Simulation summary

Q: What does r2SCAN meta-GGA give for Pr3Pd7As4 (C2/m)?
A: The bulk elastic modulus is 120 GPa.

Q: What does r2SCAN+rVV10 give for Ba5Bi2O2 (Ima2)?
A: The density ρ is 5.93 g/cc, the energy above the lowest-energy combination of other phases is 40 meV per atom and the cohesion energy is 4.37 eV atom⁻¹.